Calculated properties

a free-standing (001) slab of tetragonal (P42/nmc) HfO2 with 6 cation layers (planes indexed using lattice constants 3.6, 3.6, 5.2 Å, surface oxygen replaced by NH, 2 on each face of the 25 Å² cell) was studied in one-shot HSE06 on r2SCAN+rVV10 orbitals and geometries (remark: not checked against measurements), where its parent bulk phase energy with the monoclinic (P21/c) bulk set to zero equals 155.5 meV per cation.